We ran r2SCAN meta-GGA on Bi3Pt3O11 [Pn-3] and found that its bulk elastic modulus is 161 GPa.

When Ca2BiO4 [Pbam] is calculated with r2SCAN meta-GGA, the bulk elastic modulus is 112 GPa.

When manganese(II) hexafluoroarsenate [P-1] is calculated with r2SCAN+U+rVV10, the bulk elastic modulus is 25 GPa.

We ran r2SCAN meta-GGA on HfTaCAs [P63mc] and found that its bulk elastic modulus is 208 GPa.

We ran r2SCAN meta-GGA on CaCu8As4 [I4/m] and found that its bulk elastic modulus is 86 GPa.

We ran r2SCAN meta-GGA on TiRhGa5 [P4/mmm] and found that its bulk elastic modulus is 119 GPa.

We ran r2SCAN meta-GGA on NbNiB [Cmcm] and found that its bulk elastic modulus is 255 GPa.

We ran r2SCAN meta-GGA on ordered AgGa0.75Al0.25 [C2/m] and found that its bulk elastic modulus is 87 GPa.

We ran r2SCAN meta-GGA on Sc2Zn2Al [P4/mbm] and found that its bulk elastic modulus is 84 GPa.

When TbScGe [I4/mmm] is calculated with r2SCAN meta-GGA, the bulk elastic modulus is 76 GPa.

We ran r2SCAN meta-GGA on Sc4BSe3 [Cmmm] and found that its bulk elastic modulus is 91 GPa.

We ran r2SCAN+rVV10 on KF·4H2O [P21/c] and found that its bulk elastic modulus is 23 GPa.

We ran r2SCAN meta-GGA on Sc5CS4 [I4/m] and found that its bulk elastic modulus is 106 GPa.

We ran r2SCAN meta-GGA on La7Y [Fm-3m] and found that its bulk elastic modulus is 25 GPa.

When Tb2Mn12P7 [P-6] is calculated with r2SCAN meta-GGA, the bulk elastic modulus is 89 GPa.

We ran r2SCAN+rVV10 on CsRb2Au3Sb2 [R-3m] and found that its bulk elastic modulus is 22 GPa.

When Mo4SiB [P4/mcc] is calculated with r2SCAN meta-GGA, the bulk elastic modulus is 277 GPa.

When Sr5CaAl2O8F2 [Fmm2] is calculated with r2SCAN meta-GGA, the bulk elastic modulus is 103 GPa.

We ran r2SCAN meta-GGA on Nb2VB6 [P6/mmm] and found that its bulk elastic modulus is 295 GPa.

When Mg2CrSbO6 [P21/m] is calculated with r2SCAN+U, the bulk elastic modulus is 186 GPa.

When beta-Ba3Ge4 [P42/mnm] is calculated with r2SCAN meta-GGA, the bulk elastic modulus is 34 GPa.

When GeNTe [Cm] is calculated with r2SCAN+rVV10, the bulk elastic modulus is 13 GPa.

We ran r2SCAN+U on Cs2Cr(NO3)5 [P3221] and found that its bulk elastic modulus is 13 GPa.

We ran r2SCAN meta-GGA on Sr2RhPdAl6 [R-3m] and found that its bulk elastic modulus is 78 GPa.